| compound | system | functional | remark | quadrupole coupling C_Q of ¹⁷O [MHz] |
|---|---|---|---|---|
| amorphous InGaZnO4 (cooled at 270 K/ps) | O atom (bonded to 1 In, 1 Ga and 2 Zn; 3.71 Å from the defect) at interstitial H (charge -1; as a hydroxyl; nearest metals Zn at 2.6 Å, In at 2.6 Å, In at 2.7 Å, Ga at 3.0 Å and In at 3.4 Å) | LAK on r2SCAN geometries | such values missed their lab check; a learned potential made the glass; metals trap two of the electrons, and in HSE06 such forms are almost never as stable as charge +1; the sign means little, as η is near 1 | 3.44 |